At the r2SCAN level, Ba2SrPt9 (R-3m) shows a bulk modulus of 136 GPa.

According to r2SCAN+rVV10, C12H8MnN6O5 (P-1) has an electron mass (at 19° from the normal to the ab plane) of 3.2 m_e, an electron mass (at 9° from [11−1]) of 5.0 m_e and an electron mass (at 9° from [1−10]) of 39 m_e.

According to HSE06, BaLaCuTe3 (P2_1/m) has a calculated least direct gap of 1.16 eV, a calculated band gap with spin-orbit coupling of 1.01 eV and a calculated least direct gap with spin-orbit coupling of 1.01 eV.

According to r2SCAN, Ba2RhTiO6 (Fm-3m) (remark: metallic, and in good metals electrons carry most of the heat) has a bulk over shear modulus of 1.74, a longitudinal sound speed of 6.82 km/s, a transverse sound speed of 3.89 km/s, a mean sound speed of 4.32 km/s, a Debye temperature of 551 K and a minimum lattice thermal conductivity of 1.5 W/(m K).

At the r2SCAN level, TaNb4W4 (I4/mmm) shows a plasma frequency of 6.25 eV, a rms Fermi velocity of 6.11 ×10⁵ m/s, a resistivity times mean free path of 8.23 ×10⁻¹⁶ Ω m², a lowest plasma frequency of 5.62 eV, a highest plasma frequency of 7.36 eV and a resistivity times mean free path along best axis of 6.08 ×10⁻¹⁶ Ω m².

According to r2SCAN shifted to the HSE06 gap, KNaCdO2 (C2/m) has a calculated onset above band gap of 0.07 eV, an onset of direct absorption at 10 per μm of 3.17 eV, a direct absorption at 589 nm of 0.00 per μm and an efficiency of an ideal solar cell 0.5 μm thick by direct absorption of 16.7 %.

According to r2SCAN+rVV10, In3Se4 (C2/m) has a states at the Fermi level per eV per atom of its element (In 5s) of 0.16, a states at the Fermi level per eV per atom of its element (In 5p) of 0.046 and a states at the Fermi level per eV per atom of its element (Se 4p) of 0.11.

At the r2SCAN+rVV10 level, Rb2NaGaI4 (P2/m) shows an electron density of states mass of 0.75 m_e, an effective density of conduction states at 300 K of 1.6e+19 per cm³, a distance to the next conduction band of 0.60 eV, a hole mass of 2.6 m_e, a hole density of states mass of 7.9 m_e and an effective density of valence states at 300 K of 5.6e+20 per cm³.